Calculated properties

## amorphous Ti0.7Hf0.3O2 in contact with InGaAs2
dielectric-dependent PBE0 results
remark: a learned potential made the glass; this method failed its lab check
computed insulator gap: 4.917 eV